Compound	Case	Functional	Remark	Result
SiF2I(ads) → SiF2(ads) + I(ads) on Si-terminated Mo3Si(110)	-	rev-vdW-DF2	this method missed its lab check	intrinsic activation energy of the surface step, from the adsorbed reactant 0.25 eV
the reaction cyclo[C(CCH)CCHCHCHCH]* → cyclo[C(C)CCHCHCHCH]* + CH* on Mo(110)	-	rev-vdW-DF2	this method missed its lab check	intrinsic activation energy of the surface step, from the adsorbed reactant 1.12 eV
the reaction Al(iPr-amd)I2* → AlI2* + iPr-amd* on Al/Co-terminated CoAl(110)	iPr-amd: N,N'-diisopropylacetamidinate	rev-vdW-DF2	this method missed its lab check; an adsorbate has partly split; only an estimate, as no saddle converged; further bonds break past the saddle	intrinsic activation energy of the surface step, from the adsorbed reactant 3.51 eV
dissociation of SiH3OC(CF3)(CHC(CF3)(O))* into hfac* and SiH3* on the Cu(111) surface	hfac: hexafluoroacetylacetonate	rev-vdW-DF2	this method missed its lab check; it probably has a faster way to split	intrinsic activation energy of the surface step, from the adsorbed reactant 0.51 eV; apparent activation energy relative to the gas-phase reactant -0.28 eV
surface reaction MoO2NCl(ads) → MoO2Cl(ads) + N(ads) on the Mo/N termination of β-Mo2N(001)	-	r2SCAN+rVV10//rev-vdW-DF2	the same calculation in rev-vdW-DF2 missed its lab check	intrinsic activation energy of the surface step, from the adsorbed reactant 0.93 eV
the reaction SiHN(CH3)2* → SiN(CH3)2* + H* on Si-terminated NbSi2(10-12)	-	optB88-vdW//rev-vdW-DF2	the same calculation in rev-vdW-DF2 missed its lab check	intrinsic activation energy of the surface step, from the adsorbed reactant 0.16 eV
bond scission of adsorbed Ni(CH2CHCH2)2 that gives Ni(CH2CHCH2)* and CH2CHCH2* on the Si-terminated (111) surface of NiSi2	-	optB88-vdW//rev-vdW-DF2	the same calculation in rev-vdW-DF2 missed its lab check	intrinsic activation energy of the surface step, from the adsorbed reactant 0.15 eV; apparent activation energy relative to the gas-phase reactant -2.83 eV
reaction Al(CH3CH(CH2)CH3)2(CH3CH(CH3)O)* → Al(CH3CH(CH2)CH3)(CH3CH(CH3)O)* + CH3CH(CH2)CH3* on Al-terminated γ-TiAl(110)	-	RPBE//rev-vdW-DF2	-	intrinsic activation energy of the surface step, from the adsorbed reactant 0.08 eV; apparent activation energy relative to the gas-phase reactant -0.21 eV
bond scission of adsorbed CHCHCHCC that gives CHCHCH* and C2* on the Si-terminated (111) surface of CoSi2	-	optB88-vdW//rev-vdW-DF2	the same calculation in rev-vdW-DF2 missed its lab check	intrinsic activation energy of the surface step, from the adsorbed reactant 1.16 eV
the reaction CHOH* → COH* + H* on Ni(111)	-	optB88-vdW//rev-vdW-DF2	the same calculation in rev-vdW-DF2 missed its lab check	intrinsic activation energy of the surface step, from the adsorbed reactant 0.12 eV
dissociation of adsorbed CH3NCH2 into CH2NCH2* and H* on Si-terminated t-MoSi2(112) (tetragonal)	-	RPBE//rev-vdW-DF2	-	intrinsic activation energy of the surface step, from the adsorbed reactant 0.68 eV; apparent activation energy relative to the gas-phase reactant -0.16 eV
the reaction CH3NH* → CH3* + NH* on Si-terminated IrSi(011) (axes b < a < c)	-	r2SCAN+rVV10//rev-vdW-DF2	the same calculation in rev-vdW-DF2 missed its lab check	intrinsic activation energy of the surface step, from the adsorbed reactant 2.87 eV
*CCO → *C2 + *O over Ru(0001)	-	rev-vdW-DF2	this method missed its lab check	intrinsic activation energy of the surface step, from the adsorbed reactant 1.95 eV
CHCCHC* dissociation into CHCCH* and C* on Ir(111)	-	r2SCAN+rVV10//rev-vdW-DF2	the same calculation in rev-vdW-DF2 missed its lab check	intrinsic activation energy of the surface step, from the adsorbed reactant 1.70 eV
the reaction acac* → CH3CCHC(CH3)O* + O* on Al/Ir-terminated IrAl(110)	acac: acetylacetonate	rev-vdW-DF2	this method missed its lab check	intrinsic activation energy of the surface step, from the adsorbed reactant 0.33 eV
the reaction CHCHC* → C2H2* + C* on Al-terminated θ-CuAl2(001)	-	r2SCAN+rVV10//rev-vdW-DF2	the same calculation in rev-vdW-DF2 missed its lab check	intrinsic activation energy of the surface step, from the adsorbed reactant 1.04 eV
the reaction C2H4* → CH2CH* + H* on Al/Ni-terminated NiAl(110)	-	r2SCAN+rVV10//rev-vdW-DF2	the same calculation in rev-vdW-DF2 missed its lab check	intrinsic activation energy of the surface step, from the adsorbed reactant 0.80 eV; apparent activation energy relative to the gas-phase reactant 0.15 eV
the reaction Rh(acac)(CO)2* → Rh(acac)(CO)* + CO* on Al/Rh-terminated RhAl(110)	acac: acetylacetonate	RPBE//rev-vdW-DF2	-	intrinsic activation energy of the surface step, from the adsorbed reactant 0.13 eV; apparent activation energy relative to the gas-phase reactant -0.23 eV
reaction AlH(N(CH3)3)* → Al(N(CH3)3)* + H* on Al-terminated RuAl(100)	-	rev-vdW-DF2	this method missed its lab check	intrinsic activation energy of the surface step, from the adsorbed reactant 0.92 eV
reaction Ti(CH2)* → Ti* + CH2* on Si-terminated C54-TiSi2(111)	-	RPBE//rev-vdW-DF2	the saddle has no imaginary mode on a rigid slab	intrinsic activation energy of the surface step, from the adsorbed reactant 0.81 eV
reaction Ti(N(CH3)2)(NH2)(Cp)* → Ti(NH2)(Cp)* + N(CH3)2* on N/Ti-terminated TiN(100)	-	optB88-vdW//rev-vdW-DF2	the same calculation in rev-vdW-DF2 missed its lab check	intrinsic activation energy of the surface step, from the adsorbed reactant 1.52 eV
Ta(CH3)2(NH2)Cl2* decomposition to Ta(CH3)(NH2)Cl2* and CH3* over the N-terminated (10-11) facet of epsilon-TaN	-	rev-vdW-DF2	this method missed its lab check	intrinsic activation energy of the surface step, from the adsorbed reactant 0.39 eV
reaction Al(CH3)* → Al* + CH3* on Al/Sc-terminated Al3Sc(111) precovered with 9.5 C per nm²	1.16 nm² cell	RPBE//rev-vdW-DF2	the surface itself rearranges; the layer rearranges into a higher form than its reference, and a lower one may exist; the layer has a lower arrangement that the search missed; the barrier may be far too high, as the path may not begin at the reactant's lowest pose; may include a further rebuilding of the surface; the top lies below the separated reactants or products	intrinsic activation energy of the surface step, from the adsorbed reactant 0.76 eV
loss of one H atom from adsorbed HCOO to the Rh(111) surface, leaving CO2* and H*, at a fluorine precoverage of 11.9 atoms per nm²	1.01 nm² cell	optB88-vdW//rev-vdW-DF2	the same calculation in rev-vdW-DF2 missed its lab check on clean surfaces' barriers; the barrier may be too high, as the path starts above the reactants' lowest state; the saddle is mainly another motion than the bond's breaking	intrinsic activation energy of the surface step, from the adsorbed reactant 1.08 eV; transition-state energy relative to the separately adsorbed products 1.53 eV